- BaAgAlF$_6$ in P312, at 6 GPa: r2SCAN median energy of optical transitions 14.91 eV
- Mg$_5$Se$_4$Te in I4/mmm: r2SCAN median energy of optical transitions 5.947 eV
- double perovskite Sr2AlTaO6 in Fm-3m: r2SCAN median energy of optical transitions 9.750 eV
- SnNb$_2$O$_6$ in C2/c: r2SCAN+rVV10 median energy of optical transitions 5.839 eV
- Sr$_2$Ca$_2$AsBiO in I4mm, +3% biaxial strain in the (110) plane: PBEsol median energy of optical transitions 3.296 eV, elastic strain energy 14.77 meV atom⁻¹, half-trace of the in-plane stress tensor (compression negative) 2.922 GPa
- CuGaOS in P2$_1$/c: HLE16 median energy of optical transitions 7.227 eV
- Y2SiCrO8 in I-4, at 2 GPa: r2SCAN median energy of optical transitions 4.988 eV
- GaNbF8 in Cmmm: rev-vdW-DF2 median energy of optical transitions 9.473 eV
- SO2 in Aea2, +1.6% uniaxial strain along [100]: TASK median energy of optical transitions 11.05 eV
- Ag$_4$C$_4$N$_4$Te$_3$S in Pm, +4.5% biaxial strain in the (001) plane: r2SCAN median energy of optical transitions 5.625 eV
- Na$_3$LaAs$_2$ in P$\bar{3}$m1: G0W0+BSE median energy of optical transitions 3.251 eV
- Sc$_3$InO$_6$ in R3, on the lattice of Sc3VO6: PBEsol median energy of optical transitions 8.178 eV
- BiSeBr in P2$_1$/m, on the lattice of BiSeI: rev-vdW-DF2 median energy of optical transitions 3.759 eV
- Cs$_2$AgRhCl$_6$ in Fm$\bar{3}$m: r2SCAN median energy of optical transitions 4.897 eV
- Al$_2$SbP in I$\bar{4}$2d, at 1 GPa: PBEsol median energy of optical transitions 3.934 eV
- Sr$_2$Y$_2$O$_5$ in P4/mmm, on the lattice of Sr2Sc2O5: r2SCAN median energy of optical transitions 9.277 eV
- Ba$_4$Ga$_6$O$_{12}$S in I$\bar{4}$3m, on the lattice of Sr4Ga6O12S: r2SCAN median energy of optical transitions 9.574 eV
- Rb2KCu3Bi2 in R-3m, on the lattice of Rb2KCu3Sb2: PBEsol median energy of optical transitions 2.641 eV
- HgN$_4$H$_8$Cl$_2$ in C2/m, on the lattice of ZnN4H8Cl2: PBEsol median energy of optical transitions 9.068 eV
- cubic PbZrO$_3$: TPSS median energy of optical transitions 5.864 eV
- 2H-AgAlO$_2$, +2.4% biaxial strain in the (11-20) plane: LDA median energy of optical transitions 4.599 eV, elastic strain energy 16.76 meV atom⁻¹, half-trace of the in-plane stress tensor (compression negative) 10.06 GPa
- wurtzite-derived Mg$_2$PN$_3$: LAK median energy of optical transitions 10.29 eV
- Sn$_3$PbO$_8$ in Pm, +2% biaxial strain in the (001) plane: r2SCAN (remark: doubtful: two programs disagree under PBEsol) median energy of optical transitions 7.242 eV
- CdNb2O6 in C2/m, -3.6% biaxial strain in the (001) plane, other dimensions held: PBEsol median energy of optical transitions 7.490 eV, elastic strain energy 34.30 meV atom⁻¹, half-trace of the in-plane stress tensor (compression negative) -11.99 GPa
- Li$_7$TaO$_6$ in R3, +1.5% shear strain between [0001] and [11-20]: r2SCAN median energy of optical transitions 9.726 eV, elastic strain energy 0.525 meV atom⁻¹, shear stress τ 1.264 GPa
- MgTa2O6 in C2/m: PBEsol median energy of optical transitions 8.227 eV
- N in P6$_3$/mmc, at 1.5 GPa: rev-vdW-DF2 median energy of optical transitions 10.71 eV
- ZnSeO$_4$ in I4$_1$/a, +1.5% uniaxial strain along [100], other dimensions held: r2SCAN+D3(BJ) median energy of optical transitions 9.687 eV
- MgBi$_2$O$_6$ in P4$_2$/mnm, -1% biaxial strain in the (001) plane: r2SCAN median energy of optical transitions 4.888 eV, elastic strain energy 2.047 meV atom⁻¹, half-trace of the in-plane stress tensor (compression negative) -2.286 GPa
- GeSnO$_3$ in Pm$\bar{3}$m: PBEsol median energy of optical transitions 4.518 eV
- LiCu$_3$ZrTe$_4$ in P$\bar{4}$3m, +1.2% shear strain between [001] and [110]: r2SCAN median energy of optical transitions 4.170 eV, elastic strain energy 0.236 meV atom⁻¹, shear stress τ 0.211 GPa
- SrN$_6$ in P2$_1$/m: LAK median energy of optical transitions 6.304 eV